[rev-vdW-DF2] atomic oxygen incorporated interstitially just below the (100)-oriented Cu surface, most stable subsurface site at depths of 2.15 to 4.3 Å, 1.7 O per nm²: O vibrational frequency (lowest of three modes, frozen lattice) = 339 cm^-1, O vibrational frequency (second highest of three modes, frozen lattice) = 400 cm^-1, ν_max(O) (highest of 3 modes, fixed host) = 404 cm^-1